{"formula": "CoCu3", "sg": "C2/m", "xc": "WC", "theoretical E_gap [eV]": 0.0}
{"formula": "MgZrRhNi", "sg": "F-43m", "case": "neutral rhodium antisite on the zirconium site (RhZr), 32-atom supercell, referenced to the pure elements", "xc": "AM05", "formation energy [eV]": 1.5}
{"formula": "Fr4TiSe4", "sg": "I-42m", "xc": "r²SCAN", "unit-cell edge length a [angstrom]": 7.375, "unit-cell edge length c [angstrom]": 14.55}
{"formula": "CaIn2SnO6", "sg": "R3", "case": "neutral In vacancy (site 1 of 2), 30-atom cell", "xc": "GGA-PBEsol", "remark": "doubtful: the cell, or its vacuum, may be too small for this result", "maximum local spin moment [μB]": 0.681}
{"formula": "AgAuP2O4", "sg": "Pm", "xc": "HSE06+D3(BJ)", "theoretical E_gap [eV]": 0.9}
{"formula": "zincblende germanium carbide", "xc": "GGA-PBEsol", "ΘD (elastic) [K]": 725.8}
{"formula": "CaC2-type yttrium dicarbide", "case": "germanium atom occupying a carbon lattice site (GeC), 1 out of 16", "xc": "HISS", "D(E) averaged from about 0.4 eV below to about 0.4 eV above EF [states/eV per atom]": 0.219}
{"formula": "BaAuGe", "sg": "P213", "xc": "r²SCAN", "D(E) averaged from about 0.4 eV below to about 0.4 eV above EF [states/eV per atom]": 0.458}
{"formula": "LaY2In3", "sg": "P4/mmm", "case": "(110) surface, 5.3 Å film", "xc": "r²SCAN", "workfunction [eV]": 3.3}
{"formula": "VMn2As", "sg": "Fm-3m", "case": "(110) surface plane, film 8.0 angstroms in thickness", "xc": "GGA-PBEsol", "remark": "doubtful", "mean nearest-neighbour (NN) spacing [angstrom]": 2.385, "film thickness (nucleus to nucleus) [angstrom]": 6.390, "separation of the closest pair of atoms [angstrom]": 2.355}
{"formula": "Ag3Zn3Al", "sg": "P63/m", "case": "neutral Al-on-Zn antisite, 28-atom cell, from the pure elements", "xc": "PET-OMAD-S (machine-learned potential)", "formation energy [eV]": 0.1}
{"formula": "Zn8S3Se3Te2", "sg": "P3m1", "xc": "RS-DDH", "theoretical max. energy gap near EF [eV]": 1.393, "theoretical energy gap between occupied and unoccupied states [eV]": 1.393}
{"formula": "brookite (titania)", "case": "(010) surface plane, film 9.2 angstroms in thickness", "xc": "r²SCAN", "surface energy σ [J/m^2]": 1.2, "expt.": "TiO2 (brookite, Pbca): mean surface energy = 1 J/m² (calorimetry)"}
{"formula": "Ba3CaSn2O9", "sg": "P-3m1", "xc": "r²SCAN", "D(E) averaged from about 0.4 eV below to about 0.4 eV above EF [states/eV per atom]": 0.819}
{"formula": "Mg2ZnSnSe4", "sg": "I-42m", "xc": "PET-OMAD-S (machine-learned potential)", "elastic stiffness c11 [GPa]": 61.37, "elastic stiffness c12 [GPa]": 42.85, "elastic stiffness c13 [GPa]": 39.02, "elastic stiffness c33 [GPa]": 39.75, "elastic stiffness c44 [GPa]": 3.15, "maximum phonon frequency at Γ (simulation cell) [cm-1]": 264.2}
{"formula": "LaRhPd2Al4", "sg": "R-3m", "case": "neutral lanthanum monovacancy (VLa), 32 atoms/cell", "xc": "HSEsol", "D(E) averaged from about 0.4 eV below to about 0.4 eV above EF [states/eV per atom]": 0.361}